Computed values

InBN2 (#156) / GGA-PBE / hole conductivity effective mass (directional harmonic mean) 0.233 m0
K6PAs (P-6m2) / PBE+D3(BJ) (remark: doubtful: the gap is so narrow that the bands may be inverted) / hole conductivity effective mass (directional harmonic mean) 1.482 m0
B2PN, sheet, uniaxial strain of +1.6% parallel to the shortest primitive vector / GGA-PBE / hole conductivity effective mass (directional harmonic mean) 0.317 m0 / E_strained − E_unstrained 4.366 meV/atom / in-plane uniaxial stress (+ tensile, − compressive) 2.529 N/m
yttria (#206), constrained to the In2O3 lattice / GGA-PBEsol / hole conductivity effective mass (directional harmonic mean) 2.239 m0